crystal  symmetry  case  theory  remark  result
low quartz (silica)  -  Al_Si-Sn_Si associate, charge +1, spin 1, about C1 symmetry, nucleus: Sn with 4 O at 1.87 to 2.05 Å, part of the defect, 2.05 Å from the atom with the most spin  DD-PBE0 on HSE06 geometries  HSE06, which gave the structure, may spread the hole too far; the isotropic part lacks core polarization  isotropic component of the tin-119 hyperfine tensor 76.3 MHz; anisotropic ¹¹⁹Sn hyperfine coupling constant b (A∥ = a + 2b) 5.27 MHz
non-crystalline In-Zn oxide of metal composition In:Zn = 1:5  -  O atom (bonded to 4 Zn; 3.17 Å from the defect) at an O vacancy holding two H (charge +2; as one H on metal and a hydroxyl; the missing O was bonded to 4 Zn; nearest metals Zn at 1.9 Å, Zn at 2.0 Å, Zn at 2.2 Å, Zn at 2.4 Å and Zn at 2.7 Å)  HSE06 on r2SCAN geometries  such values missed their lab check; a learned potential made the glass  C_Q (e²qQ/h) of ¹⁷O 3.25 MHz
a regular Ge-O bond near the interface of GeO2 on Ge(001)  -  1.4 Å into the amorphous GeO2 from interface 1, total charge 0, reaction: among the atoms of Ge-O + H2O, a step that breaks Ge-O and O-H and forms Ge-O and O-H  RPBE  one path at one site in one model; a more direct path may be much lower; more than one step, with one saddle converged; not checked against measurements  activation barrier in the forward direction 0.86 eV; activation energy of the reverse reaction 0.40 eV
dissociation of Al(CH3)3* into Al(CH3)2* and CH3* on the Al/Ir-terminated IrAl(110) surface precovered with 15.6 Ir atoms per nm²  -  periodic surface cell of 1.02 square nanometres  RPBE//rev-vdW-DF2  no saddle, as the path falls straight to the products; a reactant or product has no intact minimum  highest energy on the proposed pathway, relative to the vapour-phase reactant -1.47 eV
non-crystalline Ga-Zn oxide of metal composition Ga:Zn = 5:1  -  O atom (neighbours Ga at 1.86 Å (which has 5 O), Ga at 1.87 Å (5 O), Ga at 2.06 Å (5 O), Zn at 2.43 Å (5 O)), pristine structure from quench run 5  r2SCAN ΔSCF  not checked against measurements; a learned potential made the glass  oxygen 1s core-level binding energy minus its mean value in the film without defects -0.24 eV
Al4Sb3As  P-43m  La_Al, ordered alloy, elemental reference states for all atomic chemical potentials  rev-vdW-DF2 with HSE06 band edges  not converged with the cell's size; not checked against measurements  midgap formation energy 0.17 eV; thermodynamically stable charge state at EF = E_VBM + Eg/2 0.00 e
β-silicon nitride  -  Ir_Si, charge -1, spin 1, about Cs symmetry, nucleus: Si with 4 N at 1.66 to 1.75 Å, 3.06 Å from the atom with the most spin, mean of 2 alike  r2SCAN on HSE06 geometries  the ground state is unsure; the isotropic part lacks core polarization  Si-29 contact hyperfine constant -12.5 MHz; anisotropic part b of the silicon-29 hyperfine interaction (where A∥ = a + 2b) -0.75 MHz
the reaction Ir(CH2CHCH2)(CO)3* → Ir(CO)3* + CH2CHCH2* on Ir(211) precovered with 2.2 CH2CHCH2 per nm²  -  1.82 nm² cell  r2SCAN+rVV10//rev-vdW-DF2  the same calculation in rev-vdW-DF2 missed its lab check on clean surfaces' barriers; it may split as it lands; only an estimate, as no saddle converged  ETS − EIS, with the adsorbed reactant as initial state 0.47 eV
an O vacancy with added H near the interface of amorphous HfO2 on amorphous InGa3Zn2O8  -  2.0 Å into the amorphous HfO2 from interface 1  HSE06  one site in one model; includes a wider rearrangement of the stack; a lower structure may be missing; the passivant doesn't stay bonded at the defect; its depth differs with its charge; not checked against measurements  detachment energy of hydrogen as a free atom when the Fermi level lies at the valence band edge of amorphous InGa3Zn2O8 5.54 eV; H binding energy with EF at midgap of a-InGa3Zn2O8 (free-atom reference, positive = bound) 4.11 eV; binding energy of H relative to a free H atom (positive if bound), Fermi level at the CBM of amorphous InGa3Zn2O8 2.68 eV
the reaction CH3CH2I* → C2H5* + I* on Ru(0001) precovered with 9.8 O per nm²  -  1.02 nm² cell  harmonic transition-state theory on optB88-vdW//rev-vdW-DF2  the same calculation in rev-vdW-DF2 missed its lab check on clean surfaces' barriers; a structure isn't fully relaxed  base-10 logarithm of the forward reaction rate constant in s⁻¹ at 200 °C 6.7; base-10 logarithm of the forward reaction rate constant in s⁻¹ at 300 °C 7.9; base-10 logarithm of the forward reaction rate constant in s⁻¹ at 400 °C 8.8
zinc-blende GaP  F-43m  Te on P's site next to interstitial H, charge +1, spin 1/2, about Cs symmetry, nucleus: P with 4 Ga at 2.36 Å, 2.36 Å from the atom with the most spin  DD-PBE0 on HSE06 geometries  this charge is never the stable one  local spin population from Voronoi analysis 0.040 electrons
F on N's site with added H near the interface of Si3N4 on the polar faces of GaN  -  Ga-face GaN(0001)/Si3N4, interface no. 1, 3.2 Å on the GaN side  HSE06  one site in one model; its depth differs with its charge; this method missed its lab check  isotropic part of the 69Ga hyperfine tensor at the atom with the largest spin, charge state +2 2140.3 MHz
tungsten mononitride  Pm-3m  Ar_i, Ar replaces N and the displaced N goes off-lattice (lowest-energy site), 4 W/9 N neighbours, vs. Ar gas  RPBE on rescaled r2SCAN geometries  not checked against measurements; the lowest interstitial has a host atom off its site, which may take a high barrier to reach; in the undisturbed crystal it would dissolve less, bind to vacancies much more strongly and perhaps move faster; the small cell strains the interstitial, raising its energy  heat of solution without zero-point correction 9.64 eV; solution energy including r2SCAN zero-point energy 9.69 eV
hexagonal lanthanum oxide  -  Zn_La, q = +2, S = 3/2, approximately C_3v symmetry  DD-PBE0 on HSE06 geometries  a lower, rearranged state exists; the ground state is unsure  combined contribution of all lanthanum atoms to the net spin magnetisation -0.02 electrons; combined contribution of all oxygen atoms to the net spin magnetisation 3.03 electrons; combined contribution of all zinc atoms to the net spin magnetisation -0.01 electrons
Ge(100)-(2×1) slab fully Cl-capped at the dimers, one Cl per dimer atom  -  etch step (*Ge)2(*GeCl)GeCl + F(g) → (*Ge)2GeClF + *GeCl• (F• breaking the Ge-Ge dimer bond), in-plane supercell area: 1.28 nm2  rev-vdW-DF2//r2SCAN+rVV10  r2SCAN+rVV10 missed its lab check on barriers; a barrierless path may exist; a lower path may exist; any barrier to the etchant's arrival is left out; its electronic state is in doubt; semilocal DFT tends to lower or remove radicals' barriers; the saddle covers only a later part of the step; the saddle covers only part of the step  Ea,rev 0.13 eV
Ge dangling bond (backed by two Si and one Ge) with N in place of the Ge near the interface of SiO2 on relaxed Si0.5Ge0.5(001)  -  z = 0.9 Å into Si0.5Ge0.5, with z = 0 at interface 1  TASK  one site in one model; shallow levels aren't counted  equilibrium charge state with EF = E_VBM of Si0.5Ge0.5 0.00 e; stable charge state at the CBM of Si0.5Ge0.5 -2 e
amorphous ZrO2/amorphous Al2O3 heterostructure  -  Zr atom (bonded to 6 O at 2.02 to 2.27 Å; 4.2 Å from the defect's centre; 4.9 Å into the amorphous ZrO2 from the interface) at interstitial H (charge +1; 2.4 Å into the amorphous ZrO2 from the interface) in a stack  HSE06  one small model of the interface  ground-state IAO charge of Zr 1.59 e
(Ga, V) co-doped monoclinic ZrO2 (P21/c) with 3.12% Ga and 3.12% V on the cation sites  -  stress-free, Zr30GaVO64 SQS supercell, one configuration  r2SCAN+rVV10  -  monoclinic β angle 98.9 °; crystal volume per cation-sublattice site 34.94 Å³
baddeleyite-type hafnium oxide  -  Zr_Hf-N_i associate, charge +2, spin 1/2, about C1 symmetry, nucleus: O with 1 N at 1.36 Å and 3 Hf at 2.24 to 2.43 Å, 1.36 Å from the atom with the most spin  DD-PBE0 on HSE06 geometries  -  Fermi contact hyperfine coupling a_iso of ¹⁷O -13.5 MHz; uniaxial hyperfine constant b of the oxygen-17 nucleus (A∥ = a + 2b) -22.1 MHz; ¹⁷O CQ -11.9 MHz; local spin population from Voronoi analysis 0.114 electrons
clean (110) surface of GaAs  -  reaction PH2C(CH3)3(g) → PHC(CH3)3* + H* (dissociative adsorption; PHC(CH3)3 goes to the Ga atom and H to the As atom) at two bonded surface atoms (bare Ga and bare As), 1.35 nm² simulation cell  transition-state theory on ωB97M-V//r2SCAN+rVV10  r2SCAN+rVV10 missed its lab check on barriers  log10 of the rate constant in s⁻¹ from the adsorbed state at 400 °C 0.4; log10 of the rate constant in s⁻¹ from the adsorbed state at 550 °C 2.8; log10 of the rate constant in s⁻¹ from the adsorbed state at 700 °C 4.4
2H-tungsten disulfide  P63/mmc  C_S-Mo_W associate, 2H polytype, at the measured lattice, charge 0, atom: W with 1 C at 2.02 Å and 5 S at 2.41 to 2.43 Å, 2.0 Å from the defect  r2SCAN ΔSCF  such values missed their lab check, which had only other elements  ΔEB(W 4f) relative to the perfect crystal -0.19 eV; initial-state term of ΔEB(W 4f) (defective minus perfect crystal) -0.21 eV; screening contribution to the W 4f binding-energy shift with respect to the pristine crystal 0.02 eV
clean Rh(111)  -  surface Rh atom (bonded to 9 Rh, and to Cl and Ti of the adsorbate; 0.1 Å above the adsorbate-free surface's top heavy atom; one of 2 alike) beside the adsorbed product of the step TiCl3* → TiCl2* + Cl* (earlier: TiCl4 dissociates at its bond to Cl), adsorbed at a surface density of 1.01 × 10¹⁴ per cm²  r2SCAN ΔSCF on r2SCAN+rVV10 geometries  its lab check passed, but had no case like this; the product may have lower forms  Rh 3d5/2 core-level binding energy (CLBE, Fermi-level reference, aligned to one measured peak) 306.94 eV; Rh 3d5/2 chemical shift referenced to the substrate's own Rh 3d5/2 line -0.28 eV; ΔBE_initial(Rh 3d5/2) vs. substrate peak -0.34 eV; screening component of the substrate-referenced rhodium 3d5/2 binding-energy shift 0.06 eV
a free-standing (0001) film of 6 cation layers cut from wurtzite (P63mc) ZnO  -  2×2 cell, with 2 × (OH⁻ added on the positive face and H⁺ added on the negative face) per 36 Å² cell  r2SCAN on r2SCAN+rVV10 geometries  not checked against measurements; sensitive to the arrangement of H  vacuum level on the side the polarization points toward minus that on the opposite side -0.53 eV
antipolar orthorhombic (Pbca) HfO2 with Ce on 6.25% of the cation sites  -  clamped to the polar phase's (001) plane at +1% biaxial strain, in its own lowest orientation, one quasi-random Hf30Ce2O64 cell  PBEsol  not checked against measurements  relative energy with respect to the ferroelectric Pca2_1 film -14.0 meV per formula unit